When an I atom (in HfI3; bonded to Hf; one of 3 alike) of reacted HfI4 (split into HfI3 (on O) and I (on Si)) on CH3-terminated amorphous SiO2 (4.1 Si-CH3 nm⁻²) (0.69 nm⁻² coverage) is calculated with PBEsol ΔSCF on r2SCAN+rVV10 geometries (remark: its lab check passed, but had no case like this; one small patch, and a learned potential made the glass; other products may be lower), the iodine 3d5/2 ionisation energy referred to the adsorbate-free surface's vacuum level after calibration against a single measured line is 625.06 eV.

When an I atom (bonded to Si of the surface) of reacted TiI4 (split into I3Ti (on Si) and I (on Si)) on bare Si(100) in the p(2×2) buckled-dimer reconstruction (0.85 nm⁻² coverage) is calculated with HSE06 ΔSCF on r2SCAN+rVV10 geometries (remark: its lab check passed, but had no case like this; other products may be lower), the iodine 3d5/2 ionisation energy referred to the adsorbate-free surface's vacuum level after calibration against a single measured line is 624.38 eV.

We ran PBEsol ΔSCF on r2SCAN+rVV10 geometries on an I atom (bonded to Hf) of intact adsorbed HfI4 on O-covered Ir(111) (0.25 ML, fcc sites, 2×2) (0.98 nm⁻² coverage) (remark: its lab check passed, but had no case like this; partly dissociated, with a bond stretched by over 18%; at best metastable, as a reacted form is lower; a bond of the surface opens) and found that its I 3d5/2 core-level binding energy relative to EF (calibrated against one experimental peak) is 618.79 eV.

When an I atom (bonded to Ti, and to 3 Ru of the surface; one of 2 alike) of intact adsorbed TiI4 on Ru(0001)-(2×2) with 0.25 ML of O in hcp sites (0.99 nm⁻² coverage) is calculated with r2SCAN ΔSCF on r2SCAN+rVV10 geometries (remark: its lab check passed, but had no case like this; partly dissociated, with a bond stretched by over 18%; at best metastable, as a reacted form is lower; a bond of the surface opens), the I 3d5/2 core-level binding energy relative to EF (calibrated against one experimental peak) is 619.92 eV.

When an I atom (bonded to Hf; one of 3 alike) of intact adsorbed HfI4 on am-Al2O3 with a surface OH concentration of 7.2 per nm² (0.90 nm⁻² coverage) is calculated with r2SCAN ΔSCF on r2SCAN+rVV10 geometries (remark: its lab check passed, but had no case like this; one small patch, and a learned potential made the glass; the surface is metastable, as it has a lower form; a bond of the surface opens), the iodine 3d5/2 ionisation energy referred to the adsorbate-free surface's vacuum level after calibration against a single measured line is 623.30 eV.